Within PBEsol+D3(BJ), Ga2Al2PAs3 (space group Cm) is found to have a calculated band gap of 1.04 eV.